r²SCAN+rVV10 run on single Co adatom on Mo(110) with Pt in a quarter of its top layer (remark: functionals disagree on its spin; the added element's arrangement is assumed) finished: adatom–surface-atom exchange energy = -0.392 eV
r²SCAN+rVV10 run on lone Pt ad-atom on W(100) (remark: the slab's magnetism may be an artefact) finished: adatom–surface-atom exchange energy = 0.654 eV